DFT results

At the r²SCAN level, Rb5Pu3O12 [No. 189] shows a calculated band gap Eg of 0.0 eV.
According to r²SCAN, Ca2PdAg [No. 225] has an unscreened free-carrier plasma energy ħω_p of 5.68 eV, a lowest bulk plasmon energy of 5.17 eV, a LSPR quality factor −ε′/ε″ (λ = 633 nm) of 1.7, a total solar absorptance of an opaque surface of 30 %, a visible transmittance T_vis at a film thickness of 10 nm of 53 % and an avg. Im ε_inter for λ from 800 to 2500 nm of 20.